SiOCH, modeled as methylated amorphous SiO2 with 2.8 Si-CH3 and 1.4 OH per nm², Mo(C6H6)2 adsorbed, 1.45 nm² cell / optB88-vdW//r²SCAN+rVV10 (remark: not checked against measurements; a structure isn't fully relaxed; one patch of a glass that a learned potential made; the slab may have a lower form) / molecular adsorption energy, E(surface + molecule) − E(surface) − E(molecule) -0.88 eV
a-Si3N4 slab terminated by NH2 (4.3 nm⁻²) and NH (4.3 nm⁻²), ZrCl4 adsorbed, 1.16 nm² cell / ωB97M-V//r²SCAN+rVV10 (remark: not checked against measurements; one patch of a glass that a learned potential made; the slab has a lower form) / molecular adsorption energy, E(surface + molecule) − E(surface) − E(molecule) -2.28 eV
O-Ru(CO)3(tmm·H)* on amorphous TiO2 (4.1 OH nm⁻²) formed by chemisorption of Ru(tmm)(CO)3 at a surface O-H site, H2 adsorbed, 1.46 nm² cell / ωB97M-V//r²SCAN+rVV10 (remark: not checked against measurements; one patch of a glass that a learned potential made) / molecular adsorption energy, E(surface + molecule) − E(surface) − E(molecule) -0.12 eV
Ru (0001), bare, HfCl4 adsorbed on a full inhibitor layer of butanoic acid (bound by nPrCOOH → C4H7O2* + ½ H2; 6.3 per nm²), 1.57 nm² cell / rev-vdW-DF2//r²SCAN+rVV10 (remark: not checked against measurements) / molecular adsorption energy, E(surface + molecule) − E(surface) − E(molecule) -0.30 eV
bare TiN(100), tricarbonyl(trimethylenemethane)ruthenium adsorbed on a full inhibitor layer of butyltrihydroxysilane (bound by Si(nBu)(OH)3 → SiC4H11O3* + ½ H2; 5.6 per nm²), less one molecule per cell,, 1.78 nm² cell / r²SCAN+rVV10 (remark: not checked against measurements) / molecular adsorption energy, E(surface + molecule) − E(surface) − E(molecule) -0.66 eV
W (110), bare, H2 adsorbed on a full inhibitor layer of benzaldehyde (bound by benzaldehyde → C7H5O* + ½ H2; 2.0 per nm²), 1.48 nm² cell / rev-vdW-DF2//r²SCAN+rVV10 (remark: r2SCAN+rVV10 missed its lab check on layers' densities and losses) / molecular adsorption energy, E(surface + molecule) − E(surface) − E(molecule) -0.05 eV
Mo (110), bare, MoOCl4 adsorbed on a full inhibitor layer of 3-hexyne (bound by hexyne → C6H9* + ½ H2; 3.3 per nm²), less one molecule per cell,, 1.54 nm² cell / r²SCAN+rVV10 (remark: not checked against measurements) / molecular adsorption energy, E(surface + molecule) − E(surface) − E(molecule) -4.83 eV
Cu (111), bare, (cyclopentadienyl)tris(dimethylamido)hafnium adsorbed on a full inhibitor layer of hexafluoroacetylacetone (enol) (bound by Hhfac → C5HO2F6* + ½ H2; 2.7 per nm²), less one molecule per cell,, 1.48 nm² cell / r²SCAN+rVV10 (remark: not checked against measurements; the inhibitors move aside, over an unknown barrier) / molecular adsorption energy, E(surface + molecule) − E(surface) − E(molecule) -1.24 eV
a-Al2O3 slab with 7.2 surface OH per nm², MoOF4 adsorbed on a full inhibitor layer of (dimethylamino)trimethylsilane (bound by SiMe3(NMe2) + H* → SiC3H9* + C2H7N; 2.7 per nm²), 1.11 nm² cell / rev-vdW-DF2//r²SCAN+rVV10 (remark: not checked against measurements; one patch of a glass that a learned potential made; the slab has a lower form) / molecular adsorption energy, E(surface + molecule) − E(surface) − E(molecule) -0.44 eV
a-Ta2O5 slab with 4.7 surface OH per nm², dichlorobis(cyclopentadienyl)hafnium adsorbed, 1.27 nm² cell / optB88-vdW//r²SCAN+rVV10 (remark: not checked against measurements; one patch of a glass that a learned potential made; the slab has a lower form) / molecular adsorption energy, E(surface + molecule) − E(surface) − E(molecule) -1.58 eV